Simulation summary

Crystal & Symmetry & Method & Density [g/cm^3] & Energy relative to the most stable decomposition products [meV per atom] & E_coh [eV/atom] \\
\hline
CuInO₅As & No. 14 & r²SCAN+rVV10 & 5.71 & 57 & 4.41 \\